Calculated properties

r2SCAN run on trigonal Ca2MnAl2GeSi2 (P3m1, No. 156) finished: ρ = 3.03 g/cm^3, E_hull (compound itself excluded from the hull) = 138 meV atom⁻¹, cohesive energy = 3.82 eV atom⁻¹, DOS at E_F = 0.14 per eV per atom
HSE06, of the electrons alone, at long wavelengths run on monoclinic Ca2LaGa3HfSi2O14 (C2, No. 5) finished: birefringence Δn = 0.038, real part of the refractive index = 1.785
r2SCAN run on trigonal Hg3ScHf5N5 (P3m1, No. 156) finished: computed band-gap energy = 0.00 eV
r2SCAN run on Ni8Pt8B (I4/mmm) finished: ρ = 15.45 g/cm^3, E_hull (compound itself excluded from the hull) = 47 meV atom⁻¹, cohesive energy = 5.34 eV atom⁻¹, DOS at E_F = 0.93 per eV per atom